Calculated properties

A neutral vacant Y site (next to 4 Ge and 3 Pd) in Y4Pd3Ge (#25) (relative to the pure elements, supercell of 32 atoms) was studied in PET-OMat-S (machine-learned potential), where its formation energy E_f equals 3.01 eV.

ordered Cd0.5Hg0.5S (#65) was studied in TM, where its mean atomic volume equals 26.8 Å³ per atom.